HfTiSe4 (C2/m) / rVV10 / density of states within about 0.4 eV of the Fermi energy 0.307 states/eV per atom / frequency of the highest optical mode at Γ in the computed cell 269.0 cm⁻¹
PbSi5C4Ge2 (P3m1) / GGA-PBEsol / density of states within about 0.4 eV of the Fermi energy 0.246 states/eV per atom
HfLaSrBaO6 (Cm) / OFR2 / density of states within about 0.4 eV of the Fermi energy 0.923 states/eV per atom
LaThSe4Cl4 (C2) / rev-vdW-DF2 / density of states within about 0.4 eV of the Fermi energy 0.132 states/eV per atom
YCuIn (P-62m) / r²SCAN / density of states within about 0.4 eV of the Fermi energy 0.471 states/eV per atom
SiTe2 (Fd-3m) / mBEEF (remark: doubtful) / density of states within about 0.4 eV of the Fermi energy 0.458 states/eV per atom
CuSr2O3 (Immm) / GGA-PBEsol / density of states within about 0.4 eV of the Fermi energy 0.121 states/eV per atom
Ba8NiPt3 (R-3m) / HISS / density of states within about 0.4 eV of the Fermi energy 0.534 states/eV per atom / alloy formation enthalpy from the R-3m parent compounds Ba2Pt and Ba2Ni 1.095 meV/atom
Al8CoFeTi2 (I4/mmm), cell parameters taken from Mn2FeCoAl8 / r²SCAN / density of states within about 0.4 eV of the Fermi energy 0.415 states/eV per atom / spin polarization around the Fermi energy 14.07 % / largest on-site spin moment 1.065 μB
InAg2Ca (I4/mmm) / r2SCAN+D3(BJ)-ATM / density of states within about 0.4 eV of the Fermi energy 0.395 states/eV per atom
In6Zr3HfMg2 (I4mm), 1.5 GPa / HSE06 / density of states within about 0.4 eV of the Fermi energy 0.407 states/eV per atom
AlB2 (P6/mmm) / r2SCAN+D4 / density of states within about 0.4 eV of the Fermi energy 0.117 states/eV per atom